TbPt2Si2 in I4/mmm, tetragonal by r²SCAN → highest phonon frequency 451 cm-1, mean phonon frequency 178 cm-1, Debye temperature of the mean phonon frequency 342 K, widest phonon gap 127 cm-1, zero point energy 33.2 meV/atom, isochoric specific heat at 298 K 0.189 J/(g K)
Ag3WO3F3 in R3, rhombohedral by r²SCAN → largest Pockels coefficient 7.06 pm/V, largest n3r 48.9 pm/V, largest n3r over the permittivity along the field 3.43 pm/V
BaLu2Te4 in Pnma, at 300 K by r2SCAN+rVV10 → median free path (heat carriers) 31 nm, median speed (heat carriers) 1.6 km/s, median lifetime (heat carriers) 17 ps
LaAl4 in I4/mmm, tetragonal by r²SCAN → superconducting temperature at other mu star (0.10) 2.3 K, superconducting temperature at other mu star (0.16) 0.75 K